{"formula": "lone rhenium atom on a free-standing one-layer 1H-TaS2 membrane with one missing S atom in the top face", "xc": "RPBE on rev-vdW-DF2 geometries", "remark": "the same calculation in r2SCAN+rVV10 missed its lab check", "ΔE at the most stable site, relative to an adatom on the defect-free sheet [eV]": 0.58, "transition-state energy of through-layer migration, adatom on the pristine layer as reference [eV]": 2.76}
{"formula": "lone Re atom on a substrate-free h-BN monolayer having a divacancy", "xc": "HSE06+rVV10 on r²SCAN+rVV10 geometries", "remark": "the same calculation in r2SCAN+rVV10 missed its lab check", "ΔE at the most stable site, relative to an adatom on the defect-free sheet [eV]": -8.41, "transition-state energy of through-layer migration, adatom on the pristine layer as reference [eV]": -7.66}
{"formula": "individual Re atom on a free-standing 1H-MoS2 membrane with a single-atom Mo vacancy", "xc": "rev-vdW-DF2 on r²SCAN+rVV10 geometries", "remark": "the same calculation in r2SCAN+rVV10 missed its lab check", "ΔE at the most stable site, relative to an adatom on the defect-free sheet [eV]": -11.38}